Simulation summary

compound & symmetry & system & method & remark & maximum zone-center phonon frequency (no LO-TO splitting) [cm-1] \\
\hline
Sn2HfS3Se3 & P3m1 & - & r2SCAN+D3(BJ) & without LO-TO splitting & 334 \\
SrCu2GaSn & Imm2 & - & HSE06 & without LO-TO splitting & 199 \\
2H-CrS2 & P63/mmc & - & r2SCAN+D3(BJ) & without LO-TO splitting & 523 \\
Cd3Zn3S2Te4 & Cm & +0.5% biaxial strain in the (001) plane & PBEsol & without LO-TO splitting & 277 \\
Al4GaN4As & Imm2 & - & PBEsol & without LO-TO splitting & 697 \\
PtNi5 & P-6m2 & -1.5% biaxial strain in the (0001) plane & PBEsol & without LO-TO splitting & 297 \\
Cu2InAlTeSe3 & P1 & - & r2SCAN & without LO-TO splitting & 338 \\
BaAg2Si2 & I4/mmm & - & HSE12s+SOC & without LO-TO splitting & 386 \\
Ca2TlInBr5Cl & P1 & - & MACE-MPA-0 (machine-learned potential) & without LO-TO splitting & 212 \\
B7N4P3 & I-4m2 & - & PET-OMAD-S (machine-learned potential) & without LO-TO splitting & 1047 \\
LiSrZnF6 & P312 & - & PET-MAD-S 1.6 (machine-learned potential) & without LO-TO splitting & 466 \\
VRuPdAu & Pmmm & - & r2SCAN & doubtful; without LO-TO splitting & 211 \\